DFT results

clean (110) surface of RuAl, surface Ru atom (bonded to H, 6 Al and 4 Ru, and to C of the adsorbate; level with the adsorbate-free surface's top heavy atom; one of 2 alike) beside intact adsorbed CoCp2, adsorbed at a surface density of 1.00 × 10¹⁴ per cm² by r2SCAN ΔSCF on r2SCAN+rVV10 geometries (remark: its lab check passed, but had no case like this; partly dissociated, with a bond stretched by over 18%; at best metastable, as a reacted form is lower) => ΔBE(Ru 3d5/2) vs. the substrate peak 0.31 eV, Ru 3d5/2 initial-state shift vs. the substrate line 0.34 eV, final-state contribution to the Ru 3d5/2 core-level shift relative to the substrate peak -0.03 eV